DFT results

reaction Ru(acac)2(CO)2(g) + 9 O2(g) → Ru(s) + 12 CO2(g) + 7 H2(g), acac: acetylacetonate by RPBE//rev-vdW-DF2 (remark: this method missed its lab check, putting depositions too far uphill) => ΔE_el for the reaction -34.73 eV, reaction Gibbs energy at 200 °C with all gaseous species at partial pressures of 1 bar -40.95 eV, reaction Gibbs energy at 300 °C with all gaseous species at partial pressures of 1 bar -42.00 eV, reaction Gibbs energy at 400 °C with all gaseous species at partial pressures of 1 bar -43.07 eV
a-Si3N4 with 4.3 NH2/nm² and 4.3 NH/nm², (ethylcyclopentadienyl)(pyrrolyl)ruthenium adsorbed, 1.16 nm² supercell by r2SCAN+rVV10 (remark: not checked against measurements; one patch of a glass that a learned potential made; the slab has a lower form) => adsorption energy of the intact molecule, negative when bound -0.95 eV
dried amorphous SiO2, with strained, exposed Si and 1.4 free OH per nm², surface Si atom (bonded to 4 O, and to S of the adsorbate; 1.5 Å below the adsorbate-free surface's top heavy atom) beside intact adsorbed EtSH, coverage 0.69 per nm² by r2SCAN ΔSCF on r2SCAN+rVV10 geometries (remark: its lab check passed, but had no case like this; one small patch, and a learned potential made the glass; the surface is metastable, as it has a lower form; at best metastable, as a reacted form is lower) => Si 2p3/2 binding energy (referenced to the vacuum level of the adsorbate-free surface, calibrated to one measured line) 109.25 eV, ΔBE(Si 2p3/2) vs. the substrate peak 0.44 eV, initial-state Si 2p3/2 chemical shift referenced to the substrate signal 0.87 eV, final-state term of ΔE_B(Si 2p3/2) relative to the substrate peak -0.43 eV
product complex in the TiCl3 + SiCl4 abstraction channel of the gas-phase TiCl4 + SiCl3 reaction, doublet state by ωB97X-D3(BJ) => S_rel (298 K, 1 bar, separated reactants as zero) -144.3 J/(mol K), internuclear distance R(Ti–Cl) of the additional bond between the two reactant fragments 2.51 Å, MBO(Ti–Cl) for the additional bond between reactants 1 and 2 0.40, net Hirshfeld charge on the first reactant moiety -0.33 e, spin density summed over the first reactant's atoms 0.97
wurtzite GaN with 25% Sr and 25% Zr on the cation sublattice, stress-free, Ga24Sr12Zr12N48 SQS supercell, one configuration, monodomain by PBEsol (remark: not checked against measurements) => e33 piezoelectric coefficient 1.90 C/m2, e31 piezoelectric coefficient -0.32 C/m2, e15 piezoelectric coefficient -0.32 C/m2, piezoelectric modulus e31,f of a laterally clamped film -1.46 C/m2
cubic gallium monophosphide (GaP) [F-43m], 1/6[11-2](111) slip, glide-set plane, n-type with a carrier density of 2×10²⁰ cm^-3 by HSE06 on r2SCAN geometries (remark: not checked against measurements) => unstable SFE with out-of-plane relaxation only 1440 mJ/m², generalized stacking fault energy (GSFE) at the end of the slip path, relaxed only normal to the fault plane 36.7 mJ/m²
Si(001)-(2×1) with SB steps lacking rebonded edge atoms and H passivation away from the reaction site, reaction NH3(g) → NH2* + H* (dissociative adsorption) at two neighbouring atoms of a step's edge (bare Si and bare Si), 4.73 nm² surface cell by rev-vdW-DF2//r2SCAN+rVV10 (remark: not checked against measurements) => E_ads before reaction (negative = bound) -1.52 eV, reaction energy ΔE, separated reactants → product -2.45 eV
the gas-phase dissociative electron attachment e⁻ + MoH(CO)2 → Mo(CO)2⁻ + H by CCSD(T)//ωB97X-D3(BJ) (remark: not checked against measurements; some of this molecule's thresholds have a large triples correction) => thermodynamic threshold (T = 0 K) 1.36 eV